[r2SCAN] Ag1 Ga1 Sc1, (100) surface slab, approximately 9 Å in thickness, {11-20}-oriented in the parent hexagonal frame, palladium in place of the outermost silver: DOS near E_F (about ±0.2 eV) = 0.688 states/eV per atom
[r²SCAN+SOC] Ca1 Ir2 Zr1 (P4/mmm), (110) surface, t_film = 6.8 Å: DOS near E_F (about ±0.2 eV) = 0.654 states/eV per atom
[r2SCAN] In1 Ti5 (Amm2): DOS near E_F (about ±0.2 eV) = 1.101 states/eV per atom
[PBEsol] MoGeSi (P4/nmm), (100) surface, 13.6 Å film: DOS near E_F (about ±0.2 eV) = 0.276 states/eV per atom
[LDA] Sn2Si3C4Ge (Imm2), (010) surface, 6.9 Å film: DOS near E_F (about ±0.2 eV) = 0.207 states/eV per atom
[HSE06] Ca1 Ge2 Pd1 Pt1 (I-4m2): DOS near E_F (about ±0.2 eV) = 0.407 states/eV per atom
[r2SCAN] O1 Sc3 Sn1 (P4/mbm), (100) surface, t_film = 9.2 Å: DOS near E_F (about ±0.2 eV) = 1.089 states/eV per atom
[r2SCAN] Ca1 Ge1 Zn1 (P-62m), (10-10) surface, t_film = 11.9 Å: DOS near E_F (about ±0.2 eV) = 0.221 states/eV per atom
[PBEsol] La2 Rh1 (R-3m), (11-20) surface, t_film = 8.5 Å: DOS near E_F (about ±0.2 eV) = 1.210 states/eV per atom
[optB88-vdW] Mg2 Pd3 Pt1 (Cmmm): DOS near E_F (about ±0.2 eV) = 0.461 states/eV per atom
[PBEsol] YbNi4As2 (P42/mnm), (001) surface, 3.7 Å film: DOS near E_F (about ±0.2 eV) = 2.308 states/eV per atom
[PBEsol] Hf3N (P6322), (11-20) surface, 11.0 Å film: DOS near E_F (about ±0.2 eV) = 0.937 states/eV per atom
[PBEsol] Ag3 Te1 (I4/mmm): DOS near E_F (about ±0.2 eV) = 0.251 states/eV per atom
[PBEsol] C1 P1 Ru2 Y1 (Cmcm): DOS near E_F (about ±0.2 eV) = 0.324 states/eV per atom
[PBEsol] Mo4 Ta1 W3 (Immm), (100) surface, t_film = 7.9 Å: DOS near E_F (about ±0.2 eV) = 0.940 states/eV per atom
[r2SCAN] Al2 B1 Rh6 (Fm-3m), (111) surface, t_film = 9.0 Å (remark: doubtful): DOS near E_F (about ±0.2 eV) = 0.631 states/eV per atom
[r2SCAN] Ag1 S2 (Pa-3), (001) surface, t_film = 12.2 Å: DOS near E_F (about ±0.2 eV) = 0.505 states/eV per atom
[vdW-DF2] Sc1 Sn1 Zn1 (Pnma), (010) surface, t_film = 8.6 Å: DOS near E_F (about ±0.2 eV) = 0.685 states/eV per atom
[HSE12s] Ta5Mo4Ni (P4/mmm): DOS near E_F (about ±0.2 eV) = 0.570 states/eV per atom
[PBEsol] Ag2 Ca1 Li2 P2 (R-3m): DOS near E_F (about ±0.2 eV) = 0.130 states/eV per atom, G_Hill = 35.90 GPa, Young's modulus E in the Hill approximation = 90.30 GPa, C11 = 145.7 GPa, C12 = 60.47 GPa, C13 = 20.26 GPa
[r²SCAN+SOC] Ge1 Ti5 (Cmmm), (100) surface, t_film = 3.9 Å: DOS near E_F (about ±0.2 eV) = 1.326 states/eV per atom
[PBEsol] VCr, (010) film, about 10 Å thick ({110} on the underlying cubic axes), with Mo for the outermost Cr: DOS near E_F (about ±0.2 eV) = 0.838 states/eV per atom
[r²SCAN+SOC] Cu1 Sc1 Y1 (P4/nmm), (101) surface, t_film = 11.1 Å: DOS near E_F (about ±0.2 eV) = 1.048 states/eV per atom
[rVV10] niobium(IV) sulfide (NbS₂) (P-6m2), two-dimensional structure, 2 ML: DOS near E_F (about ±0.2 eV) = 0.946 states/eV per atom
[vdW-DF-cx] Ga2 Mg6 Mn1 (P-62m) (remark: not the ground state): DOS near E_F (about ±0.2 eV) = 0.617 states/eV per atom, spin polarization near the Fermi level = -47.09 %, highest spin moment of any atom = 3.320 Bohr magnetons
[r²SCAN+SOC] HfZrN (P3m1), (11-20) surface, 14.5 Å film: DOS near E_F (about ±0.2 eV) = 0.675 states/eV per atom
[BLYP] Al3 Ga2 Zn2 (C2/m), (100) surface, t_film = 11.4 Å: DOS near E_F (about ±0.2 eV) = 0.380 states/eV per atom
[LDA+U] MgAgAs-type TmAuSn: DOS near E_F (about ±0.2 eV) = 3.005 states/eV per atom, Fermi-surface average of v_F = 0.754 10⁵ m/s, spin polarization near the Fermi level = -87.88 %, highest spin moment of any atom = 1.500 Bohr magnetons
[HSE06] BaCuSnSb (Cmcm), (100) surface, 11.8 Å film: DOS near E_F (about ±0.2 eV) = 0.432 states/eV per atom
[PBEsol] Ca1 Te3 Y2 (Immm), (010) surface, t_film = 9.2 Å: DOS near E_F (about ±0.2 eV) = 0.483 states/eV per atom
[MS-B86bl] Ir1 Pd3 (I4/mmm), (100) surface, t_film = 7.8 Å: DOS near E_F (about ±0.2 eV) = 1.427 states/eV per atom
[PBEsol] I1 P1 Sr1 Zr1 (R3m), (11-20) surface, t_film = 4.0 Å: DOS near E_F (about ±0.2 eV) = 1.075 states/eV per atom